DFT results

PBEsol run on strontium gallium tantalate (Sr2GaTaO6) in I4/m, #87 finished: formation energy per atom = -2.86 eV per atom
r2SCAN run on LaPuZn2 intermetallic in P4/mmm, #123 finished: formation energy per atom = -0.28 eV per atom
r2SCAN run on ScMoC2 (scandium molybdenum carbide) in P6_3/mmc, #194 finished: formation energy per atom = -0.46 eV per atom
PBE run on BaPdSn intermetallic in P2_13, #198 finished: formation energy per atom = -0.74 eV per atom